Simulation summary

Compound, Case, Theory, Remark, Rigid-layer shear mode frequency [cm^-1], Rigid-layer LBM frequency [cm^-1]
a bilayer of α-In2Se3-type Al2Se3 (fourfold side up) on α-In2Se3-type Al2Se3 (fourfold side down) in AbBcA BcAaB stacking, "sites lettered from the bottom, anions in capitals", optB86b-vdW, not checked against measurements, 14.9, 26.2
a bilayer of GaSe-type GaInTe2 (Te-Ga-In-Te from the bottom) on GaSe-type GaInTe2 (Te-In-Ga-Te from the bottom) in AbbA BaaB stacking, "sites lettered from the bottom, anions in capitals", rev-vdW-DF2, not checked against measurements, 11.4, 21.0
"bilayer GaSe-type In2SeTe, AbbA CbbC stacking, top layer flipped relative to the bottom one so that Se faces Se, top layer Se-In-In-Te from the bottom", "sites lettered from the bottom, anions in capitals", rev-vdW-DF2, not checked against measurements, 16.0, 21.4
bilayer of BiTeBr (Br-Bi-Te from the bottom) on BiTeBr (Te-Bi-Br from the bottom) in AbC AbC stacking, "sites lettered from the bottom, anions in capitals", optB86b-vdW, not checked against measurements, 12.3, 21.5
a bilayer of α-In2Se3-type Ga2Te3 (fourfold side up) on α-In2Se3-type Ga2Te3 (fourfold side down) in AbBcA BcAaB stacking, "sites lettered from the bottom, anions in capitals", rev-vdW-DF2, "not checked against measurements; rough, as the gap is nearly or fully closed; a layer's own planes slip at some shifts, so it may keep its form only by symmetry", 14.5, 19.1